First-principles data

When neutral antisite Ge on the Rh sublattice (Ge_Rh) in La5Rh2Ge in Fmmm (32-atom supercell, elemental reference states) is calculated with BEEF-vdW (remark: doubtful: it includes the strain energy of another functional's geometry), the ΔE_f is -0.12 eV.